## cubic Al3Rh(111) surface (Pm-3m), thickness t = 17.7 Å
PBEsol results
surface formation energy: 0.76 J/m2

## tetragonal Sn2CGe (P-4m2), N-for-C substitution, 25% N-doped
r2SCAN results
density of states within about 0.4 eV of the Fermi energy: 0.190 states/eV per atom

## ZnAl2S4 (Fd-3m), neutral F interstitial, 28-atom cell, from the pure elements
optB88-vdW results
remark: doubtful: it includes the strain energy of another functional's geometry
defect formation enthalpy ΔHf: -0.68 eV

## PbSiC2 (P3m1), (11-20) surface, 5.1 Å film
PBE results
electron affinity (EA): 4.24 eV

## WAs2 (C2/m), (100) surface, 4.0 Å film
PBE results
surface formation energy: 1.14 J/m2

## tetragonal ordered InTe0.5Se0.5(110) surface (P4/mmm), thickness t = 9.2 Å
AM05 results
work function Φ: 4.28 eV

## WIrO4 (P-421m), (100) surface, 9.2 Å film
LDA results
remark: doubtful: it includes the strain energy of another functional's geometry
surface formation energy: 1.65 J/m2

## rhombohedral ordered SnSe0.5Te0.5(11-20) surface (R-3m), thickness t = 8.6 Å
PBE results
remark: doubtful: it includes the strain energy of another functional's geometry
surface formation energy: 0.18 J/m2

## Hf3CN2 (P-3m1), (10-10) surface, 8.3 Å film
LDA results
work function Φ: 4.07 eV

## Cd2BaSb2, (10-11) surface slab, thickness t ≈ 7 Å (ordered-cell indices), Sr substitution at the outermost Ba sites
LDA results
electron affinity (EA): 3.71 eV

## Mo4Se5Te3 (P3m1), Bi substituting for Te (site 2 of 3), 1 in 9
SevenNet-l3i5+D3(BJ) (machine-learned potential) results
energy of substitution: 0.97 eV

## TaW, (100) film, about 11 Å thick, with Nb for the outermost W
rev-vdW-DF2 results
density of states within about 0.2 eV of the Fermi energy: 1.153 states/eV per atom